a 3-atom Ru cluster on α-cristobalite SiO2(101) with 4.9 NH2 per nm² (lowest flat-lying form) was studied in r²SCAN+rVV10 (remark: may include a change of the surface itself; the surface is metastable, as it has a lower form), where its shortest Ru-Ru distance within the cluster equals 2.37 Å, its shortest distance to a surface N atom equals 2.30 Å, its net Bader charge on the cluster equals -0.05 e, its net Hirshfeld spin moment on the cluster equals 7.7 μB and its adhesion energy against the free cluster frozen in this shape (positive if bound) equals 1.95 eV.
a 4-atom Ru cluster on monolayer 1T-PtSe2 (lowest heaped or upright form) was studied in r²SCAN+rVV10, where its shortest Ru-Ru distance within the cluster equals 2.39 Å, its shortest distance to a surface Se atom equals 2.33 Å, its net Bader charge on the cluster equals 0.63 e, its net Hirshfeld spin moment on the cluster equals 3.0 μB and its adhesion energy against the free cluster frozen in this shape (positive if bound) equals 5.93 eV.
Within r²SCAN+rVV10, a 5-atom Ru cluster on Ru(0001) (lowest flat-lying form) is found to have a shortest Ru-Ru distance within the cluster of 2.52 Å, a shortest distance to a surface Ru atom of 2.47 Å, a net Bader charge on the cluster of -0.11 e, a net Hirshfeld spin moment on the cluster of 3.3 μB and an adhesion energy against the free cluster frozen in this shape (positive if bound) of 16.45 eV.
a 3-atom Ru cluster on Si(110), with one H on each top Si atom (lowest form found, including any reaction with the surface) was studied in r²SCAN+rVV10 (remark: it reacts with the surface, and a lower structure may well be missing), where its shortest Ru-Ru distance within the cluster equals 2.77 Å, its shortest distance to a surface H atom equals 1.57 Å, its net Hirshfeld spin moment on the cluster equals 0.0 μB and its adhesion energy against the free cluster frozen in this shape (positive if bound) equals 12.38 eV.
a 2-atom Ru cluster on bare Si0.5Ge0.5(100), with buckled dimers (p(2×2)) (lowest form found, including any reaction with the surface) was studied in r²SCAN+rVV10 (remark: may include a change of the surface itself; an atom lies within the surface; it reacts with the surface, and a lower structure may well be missing), where its shortest Ru-Ru distance within the cluster equals 2.92 Å, its shortest distance to a surface Si atom equals 2.22 Å, its net Hirshfeld spin moment on the cluster equals 0.0 μB and its adhesion energy against the free cluster frozen in this shape (positive if bound) equals 9.66 eV.
cluster of 2 Ru atoms on Ag(111) (lowest flat-lying form) was studied in r²SCAN+rVV10, where its shortest Ru-Ru distance within the cluster equals 2.29 Å, its shortest distance to a surface Ag atom equals 2.67 Å, its net Bader charge on the cluster equals 0.11 e, its net Hirshfeld spin moment on the cluster equals 4.8 μB and its adhesion energy against the free cluster frozen in this shape (positive if bound) equals 4.29 eV.
Within r²SCAN+rVV10, cluster of 2 Ru atoms on Cu(111) (lowest flat-lying form) is found to have a shortest Ru-Ru distance within the cluster of 2.30 Å, a shortest distance to a surface Cu atom of 2.45 Å, a net Bader charge on the cluster of 0.02 e, a net Hirshfeld spin moment on the cluster of 4.3 μB and an adhesion energy against the free cluster frozen in this shape (positive if bound) of 5.49 eV.
Within r²SCAN+rVV10, a 3-atom Ru cluster on bare TaC(100) (lowest flat-lying form) is found to have a shortest Ru-Ru distance within the cluster of 2.62 Å, a shortest distance to a surface C atom of 1.86 Å, a net Bader charge on the cluster of -0.99 e, a net Hirshfeld spin moment on the cluster of 0.0 μB and an adhesion energy against the free cluster frozen in this shape (positive if bound) of 12.25 eV.
Within r²SCAN+rVV10, a 3-atom Ru cluster on bare AlN(10-10) (lowest flat-lying form) (remark: the flat form isn't level) is found to have a shortest Ru-Ru distance within the cluster of 2.30 Å, a shortest distance to a surface N atom of 2.12 Å, a net Bader charge on the cluster of -0.34 e, a net Hirshfeld spin moment on the cluster of 5.9 μB and an adhesion energy against the free cluster frozen in this shape (positive if bound) of 5.90 eV.
a 3-atom Ru cluster on β-Si3N4(0001) with 6.0 Si-H and 6.0 NH per nm² (lowest form found, including any reaction with the surface) was studied in r²SCAN+rVV10 (remark: it reacts with the surface, and a lower structure may well be missing), where its shortest Ru-Ru distance within the cluster equals 2.43 Å, its shortest distance to a surface H atom equals 1.65 Å, its net Bader charge on the cluster equals 0.51 e, its net Hirshfeld spin moment on the cluster equals 5.5 μB and its adhesion energy against the free cluster frozen in this shape (positive if bound) equals 5.68 eV.
the ZrN(100)-supported Ru_5 cluster (bare support) (lowest flat-lying form) was studied in r²SCAN+rVV10, where its shortest Ru-Ru distance within the cluster equals 2.91 Å, its shortest distance to a surface N atom equals 1.94 Å, its net Bader charge on the cluster equals -2.90 e, its net Hirshfeld spin moment on the cluster equals 0.0 μB and its adhesion energy against the free cluster frozen in this shape (positive if bound) equals 20.33 eV.
Within r²SCAN+rVV10, a 5-atom Ru cluster on bare CoSi2(111), ending in a Si-Co-Si trilayer (lowest heaped or upright form) is found to have a shortest Ru-Ru distance within the cluster of 2.37 Å, a shortest distance to a surface Si atom of 2.33 Å, a net Bader charge on the cluster of -1.36 e, a net Hirshfeld spin moment on the cluster of 3.9 μB and an adhesion energy against the free cluster frozen in this shape (positive if bound) of 15.59 eV.
Within DFT (PBEsol), the RuAl(110)-supported Ru_5 cluster (bare support) (lowest flat-lying form) is found to have a shortest Ru-Ru distance within the cluster of 2.37 Å, a shortest distance to a surface Ru atom of 2.35 Å, a net Bader charge on the cluster of -1.80 e, a net Hirshfeld spin moment on the cluster of 0.0 μB and an adhesion energy against the free cluster frozen in this shape (positive if bound) of 16.69 eV.
Within r²SCAN+rVV10, a 2-atom ruthenium nucleus on the surface of monolayer WS₂ (lowest heaped or upright form) is found to have a shortest Ru-Ru distance within the cluster of 2.30 Å, a shortest distance to a surface S atom of 2.28 Å, a net Bader charge on the cluster of 0.39 e, a net Hirshfeld spin moment on the cluster of 5.0 μB and an adhesion energy against the free cluster frozen in this shape (positive if bound) of 2.12 eV.
the GaN(101̄0)-supported Ru_5 cluster (bare support) (lowest flat-lying form) was studied in r²SCAN+rVV10, where its shortest Ru-Ru distance within the cluster equals 2.26 Å, its shortest distance to a surface N atom equals 1.88 Å, its net Bader charge on the cluster equals 0.38 e, its net Hirshfeld spin moment on the cluster equals 2.2 μB and its adhesion energy against the free cluster frozen in this shape (positive if bound) equals 9.23 eV.
Within DFT (PBEsol), a 3-atom Ru cluster on bare cubic TaN(100), distorted (lowest heaped or upright form) (remark: a soft, vacancy-free slab, unlike the real crystal) is found to have a shortest Ru-Ru distance within the cluster of 2.32 Å, a shortest distance to a surface N atom of 1.99 Å, a net Bader charge on the cluster of -0.80 e, a net Hirshfeld spin moment on the cluster of 1.6 μB and an adhesion energy against the free cluster frozen in this shape (positive if bound) of 7.85 eV.
cluster of 4 Ru atoms on Co(0001) (lowest heaped or upright form) was studied in RPBE (remark: its magnetic state differs between methods), where its shortest Ru-Ru distance within the cluster equals 2.38 Å, its shortest distance to a surface Co atom equals 2.38 Å, its net Bader charge on the cluster equals -0.21 e, its net Hirshfeld spin moment on the cluster equals 2.0 μB and its adhesion energy against the free cluster frozen in this shape (positive if bound) equals 7.93 eV.
Within r²SCAN+rVV10, a 4-atom ruthenium nucleus on the clean α-Al₂O₃(0001) surface (lowest flat-lying form) (remark: the flat form isn't level) is found to have a shortest Ru-Ru distance within the cluster of 2.29 Å, a shortest distance to a surface O atom of 2.23 Å, a net Bader charge on the cluster of -0.11 e, a net Hirshfeld spin moment on the cluster of 7.8 μB and an adhesion energy against the free cluster frozen in this shape (positive if bound) of 5.87 eV.
Within r²SCAN+rVV10, the NiAl(110)-supported Ru_3 cluster (bare support) (lowest flat-lying form) (remark: its magnetic state differs between methods) is found to have a shortest Ru-Ru distance within the cluster of 2.44 Å, a shortest distance to a surface Al atom of 2.42 Å, a net Bader charge on the cluster of -1.85 e, a net Hirshfeld spin moment on the cluster of 5.3 μB and an adhesion energy against the free cluster frozen in this shape (positive if bound) of 8.60 eV.
Within r²SCAN+rVV10, a cluster of 3 Ru atoms on adsorbate-free Ge(100) in the p(2×2) buckled-dimer reconstruction (lowest form found, including any reaction with the surface) (remark: may include a change of the surface itself; an atom lies within the surface; it reacts with the surface, and a lower structure may well be missing) is found to have a shortest Ru-Ru distance within the cluster of 3.10 Å, a shortest distance to a surface Ge atom of 2.33 Å, a net Bader charge on the cluster of -1.15 e, a net Hirshfeld spin moment on the cluster of 0.0 μB and an adhesion energy against the free cluster frozen in this shape (positive if bound) of 15.51 eV.
Within DFT (PBEsol), Ru_2 on β-Mo₂N-structured tetragonal W₂N(001), bare surface (lowest flat-lying form) (remark: the surface is metastable, as it has a lower form) is found to have a shortest Ru-Ru distance within the cluster of 2.87 Å, a shortest distance to a surface N atom of 1.93 Å, a net Bader charge on the cluster of -0.76 e, a net Hirshfeld spin moment on the cluster of 0.0 μB and an adhesion energy against the free cluster frozen in this shape (positive if bound) of 10.73 eV.
cluster of 3 Ru atoms on Mo(110) (lowest flat-lying form) was studied in r²SCAN+rVV10, where its shortest Ru-Ru distance within the cluster equals 2.83 Å, its shortest distance to a surface Mo atom equals 2.35 Å, its net Bader charge on the cluster equals -1.63 e, its net Hirshfeld spin moment on the cluster equals 0.0 μB and its adhesion energy against the free cluster frozen in this shape (positive if bound) equals 15.87 eV.
Within r²SCAN+rVV10, a 3-atom ruthenium nucleus on the surface of monolayer MoSe₂ (lowest flat-lying form) is found to have a shortest Ru-Ru distance within the cluster of 2.74 Å, a shortest distance to a surface Se atom of 2.26 Å, a net Bader charge on the cluster of 0.23 e, a net Hirshfeld spin moment on the cluster of 0.0 μB and an adhesion energy against the free cluster frozen in this shape (positive if bound) of 4.43 eV.
Within r²SCAN+rVV10, a cluster of 5 Ru atoms on the bare monoclinic HfO₂(1̄11) surface (lowest heaped or upright form) is found to have a shortest Ru-Ru distance within the cluster of 2.26 Å, a shortest distance to a surface O atom of 2.01 Å, a net Bader charge on the cluster of 0.29 e, a net Hirshfeld spin moment on the cluster of 3.9 μB and an adhesion energy against the free cluster frozen in this shape (positive if bound) of 7.19 eV.
Within r²SCAN+rVV10, a 5-atom Ru cluster on Ir(111) (lowest heaped or upright form) is found to have a shortest Ru-Ru distance within the cluster of 2.39 Å, a shortest distance to a surface Ir atom of 2.49 Å, a net Bader charge on the cluster of 0.83 e, a net Hirshfeld spin moment on the cluster of 2.7 μB and an adhesion energy against the free cluster frozen in this shape (positive if bound) of 12.80 eV.
cluster of 2 Ru atoms on Ta(110) (lowest flat-lying form) was studied in r²SCAN+rVV10, where its shortest Ru-Ru distance within the cluster equals 3.18 Å, its shortest distance to a surface Ta atom equals 2.41 Å, its net Bader charge on the cluster equals -1.83 e, its net Hirshfeld spin moment on the cluster equals 0.0 μB and its adhesion energy against the free cluster frozen in this shape (positive if bound) equals 12.47 eV.
a 2-atom Ru cluster on TiN(111), with a full layer of O in the places of the next N, and H on one O in three (lowest heaped or upright form) was studied in r²SCAN+rVV10 (remark: an idealized termination), where its shortest Ru-Ru distance within the cluster equals 2.10 Å, its shortest distance to a surface O atom equals 2.06 Å, its net Bader charge on the cluster equals 0.31 e, its net Hirshfeld spin moment on the cluster equals 2.1 μB and its adhesion energy against the free cluster frozen in this shape (positive if bound) equals 1.88 eV.
a 6-atom Ru cluster on W(110) (lowest heaped or upright form) was studied in r²SCAN+rVV10, where its shortest Ru-Ru distance within the cluster equals 2.47 Å, its shortest distance to a surface W atom equals 2.39 Å, its net Bader charge on the cluster equals -2.16 e, its net Hirshfeld spin moment on the cluster equals 2.5 μB and its adhesion energy against the free cluster frozen in this shape (positive if bound) equals 21.98 eV.
Within r²SCAN+rVV10, the TiC(100)-supported Ru_2 cluster (bare support) (lowest heaped or upright form) is found to have a shortest Ru-Ru distance within the cluster of 2.24 Å, a shortest distance to a surface C atom of 2.02 Å, a net Bader charge on the cluster of 0.14 e, a net Hirshfeld spin moment on the cluster of 2.3 μB and an adhesion energy against the free cluster frozen in this shape (positive if bound) of 3.52 eV.
Ru_2/h-BN monolayer (lowest flat-lying form) was studied in r²SCAN+rVV10, where its shortest Ru-Ru distance within the cluster equals 2.14 Å, its shortest distance to a surface N atom equals 2.19 Å, its net Bader charge on the cluster equals 0.16 e, its net Hirshfeld spin moment on the cluster equals 3.9 μB and its adhesion energy against the free cluster frozen in this shape (positive if bound) equals 1.17 eV.
Ru_2 cluster adsorbed on a freestanding MoS₂ monolayer with a top-side S vacancy concentration of 1/16 (lowest flat-lying form) was studied in r²SCAN+rVV10, where its shortest Ru-Ru distance within the cluster equals 2.23 Å, its shortest distance to a surface S atom equals 2.31 Å, its net Bader charge on the cluster equals 0.34 e, its net Hirshfeld spin moment on the cluster equals 1.8 μB and its adhesion energy against the free cluster frozen in this shape (positive if bound) equals 5.76 eV.
cluster of 3 Ru atoms on Pt(111) (lowest flat-lying form) was studied in r²SCAN+rVV10 (remark: the program warned about an electronic state; its magnetic state differs between methods), where its shortest Ru-Ru distance within the cluster equals 2.50 Å, its shortest distance to a surface Pt atom equals 2.57 Å, its net Bader charge on the cluster equals 0.95 e, its net Hirshfeld spin moment on the cluster equals 6.6 μB and its adhesion energy against the free cluster frozen in this shape (positive if bound) equals 9.24 eV.